| compound | symmetry | method | average distance from the O site to its 4 nearest neighbors [Å] |
|---|---|---|---|
| InBiO2 (indium bismuth oxide) | C2/c, monoclinic | DFT-r2SCAN | 2.281 |